First-principles data

1. MoNbGaO₇ in Cc: r2SCAN+rVV10 magnetic moment 0.0 μB per atom
2. AlInSr₂O₅ in P2₁/c: r2SCAN volume 14 Å³ per atom